{"formula": "Rb3K2AgBiSb", "sg": "#160", "xc": "LDA", "energy relative to the composition-weighted average of Rb3K2AgSb2 and Rb3K2AgBi2 in their R-3m forms [meV atom⁻¹]": 0.590}